Task: estimate the rev-vdW-DF2 result for the band of the O-C stretch of CH3 bonded to O (the 3rd highest in wavenumber of 3 such; one mode per cell) at the reacting site before the step O-Hf(OMe)3* + H2O → O-Hf(OH)(OMe)2* + MeOH (earlier: Hf(OMe)4 monomer binds at O-H and loses OMe as MeOH) on Q³ α-cristobalite SiO2(101) surface (4.9 SiOH nm⁻²) (simulation cell of 1.6 nm²) (remark: such values missed their lab check in r2SCAN+rVV10).
Answer: vibrational frequency in the harmonic approximation 1035 cm^-1

Q: What does rev-vdW-DF2 give for the band of the Hf-O stretch of OH bonded to Hf (mixed with the bend of OH bonded to Hf; 2 modes per cell) at the reacting site before the step O-H* + HfCl4 → O-HfCl3* + HCl on amorphous HfO2 with a surface OH density of 6.7 nm⁻² (simulation cell of 1.2 nm²) (remark: such values missed their lab check in r2SCAN+rVV10; one small patch, and a learned potential made the glass)?
A: The intensity-weighted band center in the harmonic approximation is 544 cm^-1.

Task: estimate the rev-vdW-DF2 result for the band of the symmetric N-C stretch of CH3 bonded to N (4 modes per cell) at the reacting site after the step Ti(NMe2)4 → Ti(NMe2)3* + NMe2* on Ru(0001) + 1/4 ML O (hcp hollows, 2×2) (simulation cell of 1.0 nm²) (remark: such values missed their lab check in r2SCAN+rVV10; the product may have lower forms).
Answer: intensity-weighted band center in the harmonic approximation 940 cm^-1

Q: What does r²SCAN+rVV10 give for the band of the torsion of NH2 bonded to Hf (mixed with the wag of NH2 bonded to Hf; rock of NH2 bonded to Hf; one mode per cell) at the reacting site after the step N-Hf(NH2)(NEtMe)2* + NH3 → N-Hf(NH2)2(NEtMe)* + HNEtMe (earlier: Hf(NEtMe)4 binds at N-H and loses NEtMe as HNEtMe, then NH3 replaces the grafted group's NEtMe with NH2, releasing HNEtMe) on β-Si3N4(0001) with 6.0 NH2/nm² and 6.0 NH/nm² (simulation cell of 1.5 nm²) (remark: such values missed their lab check in r2SCAN+rVV10; the product may have lower forms; less sure, as it couples to atoms that were held)?
A: The vibrational frequency in the harmonic approximation is 448 cm^-1 and the vibrational wavenumber in the harmonic approximation with hydrogen exchanged for deuterium is 328 cm^-1.

Q: What does PBEsol at r²SCAN's lattice give for the point defect H_i in α-quartz GeO2 (charge +1, C1 symmetry, local vibrational mode: the 3rd highest of 3, a bend or wag of H across its bond to O, in a phonon gap) (remark: its lab check passed, but had no case like this)?
A: The vibrational frequency in the harmonic approximation is 761 cm^-1.

Task: estimate the PBEsol result for the band of the bend of CH bonded to two C, Ir and Pt (mixed with the C-C stretch of CH bonded to two C and Pt; wag of CH2 bonded to C and Ir; the 4th highest in wavenumber of 5 such; one mode per cell) at the reacting site after the step Pt(MeCp)Me3 → C9H15Pt* + H* (Pt(MeCp)Me3 dissociates at a C-H bond of the ring's methyl) on adsorbate-free Ir(111) (simulation cell of 1.0 nm²) (remark: such values missed their lab check in r2SCAN+rVV10; the product may have lower forms).
Answer: vibrational frequency in the harmonic approximation 987 cm^-1

Q: What does RPBE at r²SCAN's lattice give for C on Si's site next to P on Si's site in 3C-SiC (F-43m) (3C polytype, charge +1, Cs symmetry, local vibrational mode: the 3rd highest of 6, mostly of atoms other than the defect's C and P, in a phonon gap) (remark: its lab check passed, but had no case like this)?
A: The vibrational frequency in the harmonic approximation is 713 cm^-1.

Q: What does r²SCAN give for the Al_Zn–Al_Zn center in zinc-blende ZnTe (charge 0, Cs symmetry, local vibrational mode: the 2nd highest of 5)?
A: The vibrational frequency in the harmonic approximation is 307 cm^-1 and the vibrational wavenumber in the harmonic approximation using a cell with 64 sites and a single k point is 301 cm^-1.

Task: estimate the PBEsol result for the band of the bend of SiH bonded to three Si (4 modes per cell) at the reacting site after the step SiHCl3(g) → SiHCl2* + Cl* (at two bonded surface atoms (bare Ge and bare Ge)) on Si(110) slab with H atoms on the remaining surface sites (simulation cell of 1.3 nm²) (remark: the product may have lower forms).
Answer: intensity-weighted band center in the harmonic approximation 584 cm^-1

Q: What does RPBE at r²SCAN's lattice give for the Si_Zn–N_O center in zincite (ZnO) (charge +1, Cs symmetry, local vibrational mode: the 3rd highest of 10, mainly a stretch of O-Si) (remark: its lab check passed, but had no case like this)?
A: The vibrational frequency in the harmonic approximation is 761 cm^-1.

Q: What does r²SCAN+rVV10 give for the band of the Al-N stretch of NH bonded to Al and Mo (mixed with the Mo-N stretch of NH bonded to Al and Mo; one mode per cell) at the reacting site after the step N-H* + MoO2Cl2 → N-MoO2Cl* + HCl on AlN(10-10) with all Al on-top sites singly occupied by NH2 and all N on-top sites by H (simulation cell of 0.9 nm²) (remark: the product may have lower forms)?
A: The vibrational frequency in the harmonic approximation is 813 cm^-1.

Q: What does rev-vdW-DF2 give for the band of the antisymmetric Sn-C stretch of CH3 bonded to Sn (one mode per cell) at the reacting site after the step O-SnMe3* + H2O → O-SnMe2(OH)* + CH4 (earlier: SnMe4 binds at O-H and loses Me as CH4) on amorphous InGaZnO4 with a surface OH density of 6.9 nm⁻² (simulation cell of 1.2 nm²) (remark: such values missed their lab check in r2SCAN+rVV10; one small patch, and a learned potential made the glass; the product may have lower forms)?
A: The vibrational frequency in the harmonic approximation is 529 cm^-1.